| compound | space group | system | theory | result |
|---|---|---|---|---|
| CoNi3 | R-3m | (10-10) surface, 4.9 Å film | MEAM (force field) | surface energy γ 1.94 J m⁻² |
| ordered Sn₀.₆₂₅Ge₀.₃₇₅O | Pmm2 | 2D slab, 1L nanosheet | rev-vdW-DF2 | EA 3.42 eV |
| Cs₂CuMnCl₆ | I4/mmm | (100) surface plane, film thickness 10.8 Å | r2SCAN+rVV10 | ionization potential (IP) 5.77 eV |
| GeSi3 | Pm | Sb substituting for Ge (next to 3 Ge and 1 Si), 1 in 8 | HSE06 hybrid DFT | calculated largest gap near E_F 0.556 eV; calculated energy gap between occupied and unoccupied states 0.000 eV |